- NaAu (Cmcm): r2SCAN meta-GGA calculated density 7.94 g cm⁻³, energy above the lowest-energy combination of other phases 77 meV atom⁻¹, energy of cohesion 2.52 eV atom⁻¹, Fermi-level density of states 0.19 per eV per atom
- MgIn2 (P4/mmm): r2SCAN meta-GGA formation energy per atom -0.09 eV atom⁻¹
- HgHSO₄ (P1̄): HSE06+D3 mean atomic volume 14.2 Å³/atom
- TiTa₂ intermetallic (P3̄m1): r2SCAN meta-GGA magnetic moment per atom 0.00 μB/atom
- NaHS·H2O (C2/m): the Bethe-Salpeter equation (on r2SCAN's bands) first bright exciton's total oscillator strength 1.15 per nm³, singlet–triplet energy gap ΔE_ST 569.5 meV, lowest bright exciton oscillator strength for optimally polarised light 3.4 per nm³, S_1 exciton binding energy (BSE) 1.208 eV, energy separation from S_1 to the first bright excitonic state 0.000 meV
- orthorhombic SrZrO₃ (Pnma): G0W0 with spin-orbit coupling calculated band gap 5.92 eV
- BaPbBr₃Cl (Pmc2₁): PBE0 magnetic moment per atom 0.00 μB/atom
- calcium hydride (Ca₂H₃) (P3̄m1): r2SCAN+rVV10 calculated density 1.95 g cm⁻³, energy of cohesion 2.85 eV atom⁻¹, Fermi-level density of states 0.175 per eV per atom
- Li₂BiSbO₆ (C2): HSE06 hybrid DFT calculated lowest direct bandgap 3.27 eV
- SbF₃ (C2): r2SCAN+rVV10 formation energy per atom -2.47 eV atom⁻¹ [experiment: SbF3 (orthorhombic, Ama2): formation enthalpy = -915.5 kJ/mol (298 K)]
- sodium indium rhodium fluoride (Na₂InRhF₈) (P1̄): r2SCAN+rVV10 calculated density 4.33 g cm⁻³, energy above the lowest-energy combination of other phases 20 meV atom⁻¹, energy of cohesion 4.06 eV atom⁻¹
- Na₂V₃O₆F₅ (Cc): r2SCAN meta-GGA formation energy per atom -2.74 eV atom⁻¹